Simulation summary

crystal, symmetry, method, calculated minimum vertical band gap [eV]
CsLiTeO4, "F-43m, cubic", PBEsol, 2.957
Li2BaS2, "I4/mmm, tetragonal", HSE06, 2.956